Simulation summary

Crystal, Symmetry, Functional, Result
Ni6ZnAlC2, "P4/mmm, #123", MACE-MPA-0 (machine-learned potential), formation enthalpy -0.15 eV per atom
KH (potassium hydride), "Fm-3m, #225", PBE+D3, calculated band gap 3.44 eV